Simulation summary

HSE06 on r²SCAN geometries run on amorphous In-Ga-Zn oxide (In:Ga:Zn = 3:1:2), O atom (bonded to 2 In and 1 Ga; 3.99 Å from the defect) at interstitial H (charge +1; as a hydroxyl; nearest metals Zn at 2.3 Å, Ga at 2.4 Å, Zn at 2.7 Å, In at 2.8 Å and Ga at 2.9 Å) (remark: such values missed their lab check; a learned potential made the glass) finished: oxygen-17 quadrupolar coupling C_Q = 5.62 MHz
LAK on r²SCAN geometries run on amorphous indium gallium zinc oxide with an atomic ratio of In:Ga:Zn = 4:2:3, O atom (bonded to 1 In, 1 Ga and 2 Zn at 1.96 to 2.17 Å), defect-free quenched configuration #2 (remark: such values missed their lab check; a learned potential made the glass) finished: oxygen-17 quadrupolar coupling C_Q = 2.06 MHz
DFT (r2SCAN) run on amorphous In-Ga-Zn oxide (In:Ga:Zn = 1:3:6), O atom (bonded to 2 Ga and 1 Zn; 3.01 Å from the defect) at an O vacancy (charge +2; the missing O was bonded to 1 In, 2 Ga and 1 Zn; nearest metals Zn at 2.3 Å, In at 2.6 Å, Ga at 2.8 Å, Ga at 2.9 Å and Ga at 3.1 Å) (remark: such values missed their lab check; a learned potential made the glass) finished: oxygen-17 quadrupolar coupling C_Q = 5.36 MHz, EFG tensor asymmetry = 0.56
HSE06 on r²SCAN geometries run on a-InGaZnO4 cooled at a rate of 270 × 10¹² K/s, O atom (bonded to 1 In, 1 Ga and 1 Zn at 1.84 to 2.15 Å), defect-free quenched configuration #8 (remark: such values missed their lab check; a learned potential made the glass) finished: oxygen-17 quadrupolar coupling C_Q = 5.01 MHz
HSE06 on r²SCAN geometries run on amorphous indium gallium zinc oxide with an atomic ratio of In:Ga:Zn = 2:1:1, O atom (bonded to 2 In and 2 Zn at 1.94 to 2.25 Å), defect-free quenched configuration #6 (remark: such values missed their lab check; a learned potential made the glass) finished: oxygen-17 quadrupolar coupling C_Q = 2.18 MHz
HSE06 on r²SCAN geometries run on amorphous indium gallium zinc oxide with an atomic ratio of In:Ga:Zn = 2:3:1, O atom (neighbours Ga at 1.94 Å (which has 5 O), Ga at 1.95 Å (5 O), Ga at 2.15 Å (5 O), In at 2.18 Å (5 O); 2.49 Å from the defect) at an O vacancy (charge 0; the missing O was bonded to 1 In and 2 Ga; nearest metals Ga at 1.5 Å, Ga at 1.5 Å, In at 2.3 Å, Ga at 2.7 Å and Ga at 3.5 Å) (remark: such values missed their lab check; a learned potential made the glass) finished: oxygen-17 quadrupolar coupling C_Q = 3.98 MHz, EFG tensor asymmetry = 0.42
LAK on r²SCAN geometries run on amorphous In-Ga-O with In:Ga = 3:1, O atom (bonded to 2 In and 1 Ga at 1.87 to 2.15 Å), defect-free quenched configuration #3 (remark: such values missed their lab check; a learned potential made the glass) finished: oxygen-17 quadrupolar coupling C_Q = 5.09 MHz
r²SCAN with semicore states run on amorphous indium gallium zinc oxide with an atomic ratio of In:Ga:Zn = 10:1:1, O atom (bonded to 3 In and 1 Ga at 1.91 to 2.47 Å), defect-free quenched configuration #2 (remark: such values missed their lab check; a learned potential made the glass) finished: oxygen-17 quadrupolar coupling C_Q = 2.37 MHz
HSE06 on r²SCAN geometries run on amorphous indium gallium zinc oxide with an atomic ratio of In:Ga:Zn = 2:2:1, O atom (bonded to 3 In; 3.10 Å from the defect) at interstitial H (charge +1; as a hydroxyl; nearest metals Ga at 2.3 Å, Ga at 2.4 Å, Ga at 2.6 Å, Zn at 2.7 Å and In at 2.7 Å) (remark: such values missed their lab check; a learned potential made the glass) finished: oxygen-17 quadrupolar coupling C_Q = 5.31 MHz
LAK on r²SCAN geometries run on amorphous indium gallium zinc oxide with an atomic ratio of In:Ga:Zn = 3:2:1, O atom (bonded to 3 In and 1 Zn; 3.88 Å from the defect) at an O vacancy holding one H (charge -1; as H on metal; the missing O was bonded to 2 In and 2 Ga; nearest metals Ga at 2.0 Å, In at 2.1 Å, In at 2.2 Å, Ga at 2.2 Å and In at 3.5 Å) (remark: such values missed their lab check; a learned potential made the glass; metals trap two of the electrons, and in HSE06 such forms are almost never as stable as charge +1) finished: oxygen-17 quadrupolar coupling C_Q = 3.56 MHz
LAK on r²SCAN geometries run on amorphous indium gallium zinc oxide with an atomic ratio of In:Ga:Zn = 5:1:3, O atom (bonded to 2 In and 1 Zn at 1.90 to 2.11 Å), defect-free quenched configuration #1 (remark: such values missed their lab check; a learned potential made the glass) finished: oxygen-17 quadrupolar coupling C_Q = 3.68 MHz
DFT (r2SCAN) run on amorphous In-Zn oxide (In:Zn = 5:1), O atom (bonded to 4 In at 2.12 to 2.29 Å), defect-free, quenched sample 1 (remark: such values missed their lab check; a learned potential made the glass) finished: oxygen-17 quadrupolar coupling C_Q = 2.13 MHz, EFG tensor asymmetry = 0.32
LAK on r²SCAN geometries run on amorphous In-Zn-O with In:Zn = 1:5, O atom (bonded to 1 In and 3 Zn; 3.13 Å from the defect) at interstitial H (charge -1; as H on metal; nearest metals Zn at 1.7 Å, Zn at 1.7 Å, In at 2.7 Å, In at 3.0 Å and Zn at 3.0 Å) (remark: such values missed their lab check; a learned potential made the glass; usually not the lowest form at this charge) finished: oxygen-17 quadrupolar coupling C_Q = -1.79 MHz
HSE06 on r²SCAN geometries run on glassy In2O3, O atom (bonded to 4 In; 2.63 Å from the defect) at an O vacancy (charge +2; the missing O was bonded to 4 In; nearest metals In at 1.9 Å, In at 2.3 Å, In at 2.6 Å, In at 2.8 Å and In at 3.0 Å) (remark: such values missed their lab check; a learned potential made the glass) finished: oxygen-17 quadrupolar coupling C_Q = 1.73 MHz
r²SCAN with semicore states run on amorphous indium gallium zinc oxide with an atomic ratio of In:Ga:Zn = 3:1:1, O atom (bonded to 3 In at 2.08 to 2.16 Å), defect-free quenched configuration #3 (remark: such values missed their lab check; a learned potential made the glass) finished: oxygen-17 quadrupolar coupling C_Q = 5.25 MHz
LAK on r²SCAN geometries run on amorphous indium gallium zinc oxide with an atomic ratio of In:Ga:Zn = 5:1:6, O atom (bonded to 2 In, 1 Ga and 1 Zn; 2.86 Å from the defect) at an O vacancy holding two H (charge 0; as two H on metals; the missing O was bonded to 1 In, 1 Ga and 1 Zn; nearest metals Zn at 1.9 Å, Ga at 1.9 Å, In at 2.3 Å, Zn at 3.4 Å and Zn at 3.5 Å) (remark: such values missed their lab check; a learned potential made the glass) finished: oxygen-17 quadrupolar coupling C_Q = 2.69 MHz
LAK on r²SCAN geometries run on amorphous In-Ga-Zn oxide (In:Ga:Zn = 1:3:2), O atom (bonded to 2 Ga and 1 Zn; 3.07 Å from the defect) at an O vacancy (charge 0; the missing O was bonded to 2 Ga and 1 Zn; nearest metals Ga at 1.5 Å, Ga at 1.8 Å, Zn at 2.7 Å, Ga at 3.4 Å and Zn at 3.5 Å) (remark: such values missed their lab check; a learned potential made the glass) finished: oxygen-17 quadrupolar coupling C_Q = -2.58 MHz
HSE06 on r²SCAN geometries run on amorphous In-Zn-O with In:Zn = 1:1, O atom (bonded to 2 In and 1 Zn at 1.89 to 2.14 Å), defect-free quenched configuration #2 (remark: such values missed their lab check; a learned potential made the glass) finished: oxygen-17 quadrupolar coupling C_Q = 6.56 MHz
DFT (r2SCAN) run on amorphous In-Ga-Zn oxide (In:Ga:Zn = 2:1:3), O atom (bonded to 1 Ga and 2 Zn; to 2 Ga and 1 Zn without the defect; 1.61 Å from the defect) at interstitial H (charge -1; as a hydroxyl; nearest metals Ga at 2.4 Å, Zn at 2.5 Å, Zn at 2.5 Å, In at 2.5 Å and Zn at 2.6 Å) (remark: such values missed their lab check; a learned potential made the glass; it may ionize in a larger cell; metals trap two of the electrons, and in HSE06 such forms are almost never as stable as charge +1; includes a lasting rearrangement of the glass) finished: oxygen-17 quadrupolar coupling C_Q = 3.51 MHz, EFG tensor asymmetry = 0.60
DFT (r2SCAN) run on amorphous In-Zn oxide (In:Zn = 1:3), O atom (bonded to 2 In and 1 Zn; to 2 In and 2 Zn without the defect; 2.58 Å from the defect) at an O vacancy holding two H (charge 0; as two H on metals; the missing O was bonded to 2 In and 2 Zn; nearest metals Zn at 1.9 Å, Zn at 2.3 Å, In at 2.4 Å, In at 2.6 Å and Zn at 2.7 Å) (remark: such values missed their lab check; a learned potential made the glass; includes a lasting rearrangement of the glass) finished: oxygen-17 quadrupolar coupling C_Q = 4.84 MHz, EFG tensor asymmetry = 0.40
DFT (r2SCAN) run on amorphous indium gallium zinc oxide with an atomic ratio of In:Ga:Zn = 1:1:2, O atom (bonded to 2 In, 1 Ga and 1 Zn; 2.47 Å from the defect) at interstitial H (charge -1; as H on metal; nearest metals Ga at 1.7 Å, In at 1.9 Å, Zn at 2.7 Å, In at 3.1 Å and Zn at 3.2 Å) (remark: such values missed their lab check; a learned potential made the glass; usually not the lowest form at this charge) finished: oxygen-17 quadrupolar coupling C_Q = -2.39 MHz, EFG tensor asymmetry = 0.55
DFT (r2SCAN) run on amorphous indium gallium zinc oxide with an atomic ratio of In:Ga:Zn = 1:2:1, O atom (neighbours Ga at 1.85 Å (which has 4 O), Ga at 1.96 Å (4 O), In at 2.11 Å (6 O); 3.69 Å from the defect) at interstitial H (charge -1; as H on metal; nearest metals Zn at 1.6 Å, Ga at 1.8 Å, In at 3.1 Å, Ga at 3.2 Å and Ga at 3.2 Å) (remark: such values missed their lab check; a learned potential made the glass; usually not the lowest form at this charge) finished: oxygen-17 quadrupolar coupling C_Q = 4.87 MHz, EFG tensor asymmetry = 0.51
DFT (r2SCAN) run on amorphous In-Ga-O with In:Ga = 2:1, O atom (bonded to 2 In and 1 Ga; 3.59 Å from the defect) at interstitial H (charge -1; as H on metal; nearest metals In at 1.9 Å, Ga at 2.4 Å, In at 2.6 Å, Ga at 2.9 Å and In at 3.0 Å) (remark: such values missed their lab check; a learned potential made the glass; usually not the lowest form at this charge) finished: oxygen-17 quadrupolar coupling C_Q = 5.87 MHz, EFG tensor asymmetry = 0.25